UCaSi2O7 in C2, #5 by r2SCAN+U → electron effective mass 8.80 mₑ
HfMgBi2O6 in R3, #146 by r²SCAN → electron effective mass 0.65 mₑ
InSc2Na3O6 in C2/m, #12 by r²SCAN → electron effective mass 0.50 mₑ
NbTiCrO6 in P4_2nm, #102 by r2SCAN+U → electron effective mass 1.50 mₑ
CdAg2SiTe2Se2 in Fmm2, #42 by r2SCAN+rVV10 → electron effective mass 0.12 mₑ
C8H7CuF3N4O4S in Cc, #9 by r2SCAN+rVV10 → electron effective mass 6.30 mₑ
CdSeF6 in R-3, #148 by r²SCAN → electron effective mass 1.10 mₑ
Pr4O8AsBr in P4_2/m, #84 by r²SCAN → electron effective mass 0.48 mₑ
GdBaSi4N7 in P6_3mc, #186 by r²SCAN → electron effective mass 0.52 mₑ
BeTe in P42/mnm by r²SCAN → electron effective mass 0.44 mₑ
BaGa2Si2O8 in P21/c by r²SCAN → electron effective mass 0.47 mₑ
cesium hexabromouranate(IV) (Cs2UBr6) in Fm-3m, #225 by r2SCAN+U → electron effective mass 9.30 mₑ